Calculated properties

[r2SCAN meta-GGA] germanium diffusion in bulk face-centered cubic aluminum (remark: this method missed its lab check): Ge–V pair migration energy (Al sites) = 0.79 eV